First-principles data

With DFT-HSE06, we obtain for interstitial O in Hg₂GeO₄ [Fddd] a transition level above valence band (+1/0) of 0.76 eV, a transition level below conduction band (+1/0) of 1.53 eV, a transition level above valence band (0/-2) of 2.09 eV and a transition level below conduction band (0/-2) of 0.20 eV.
With r2SCAN with HSE06 band edges, we obtain for the S vacancy in Ag₂ZnIn₂S₅ [Cm] (site 2a at 0.71 0 0.47, in the growth that favours it most) a formation energy with Fermi level in mid gap of 1.10 eV.